Calculated properties

| Crystal | Symmetry | System | Method | Remark | Result |
|---|---|---|---|---|---|
| tetragonal Th(CN2)2 | I4/mmm, No. 139 | gap: own, wavelength: 589, thickness: 500 | r2SCAN meta-GGA | - | calculated height of the onset of absorption above the band gap 0.45 eV; calculated Kane energy of the transition across the least direct gap 0.00 eV; spread of the onset of absorption between polarisations 0.42 eV; absorption coefficient at 589 nm 0.00 per μm; limiting solar efficiency of a film 500 nm thick 1.4 %; refractive index at 589 nm 2.37 |
| tetragonal SrZnAsF | P4/nmm, No. 129 | - | r2SCAN meta-GGA | - | electronic permittivity 6.83 |
| MgAl2As2S4 | P-3m1 | temperature: 300 | Boltzmann equation in PET-MAD, on a structure that the potential relaxed and DFT didn't | - | share of the lattice thermal conductivity that is tunnelling between modes at 300 K by the Boltzmann equation in a learned potential 0.0 %; share of the heat-carrying phonons' scattering that is by four-phonon collisions at 300 K by the Boltzmann equation in a learned potential 6 %; free path beyond which half of the heat is carried at 300 K by the Boltzmann equation in a learned potential 80.6 nm |
| TlAlO2 | Fd-3m | - | r2SCAN meta-GGA | - | density-of-states mass of the electrons 4.23 mₑ; electron mass in the lightest direction 0.69 mₑ; electron mass in the heaviest direction 0.69 mₑ; electrons' distance to the next band at their edge 1.20 eV; density-of-states mass of the holes 11.17 mₑ; hole mass in the lightest direction 2.16 mₑ |
| Na2(BF4)F | I41/amd | - | r2SCAN+rVV10 | without LO-TO splitting | highest zone-center phonon frequency 1084 cm-1 |
| trigonal NaCu4S4 | P-3m1, No. 164 | wavelength: 633, thickness: 10 | r2SCAN+rVV10, from the optical spectrum | - | plasma energy of the free electrons 2.89 eV |
| orthorhombic Ca6Y2NiGe | Amm2, No. 38 | - | r2SCAN meta-GGA | - | formation energy -0.3 eV/atom |
| Na2NbVN4 | Pc | - | r2SCAN meta-GGA | - | volume 14 Å³/atom |